According to r2SCAN+rVV10, a film of tetragonal CuAlS<sub>2</sub>(110) on cubic Y<sub>2</sub>O<sub>3</sub>(110) has a work of separation of 1.77 J/m², a shortest distance across of 1.75 Å and an interface dipole of 3.41 eV.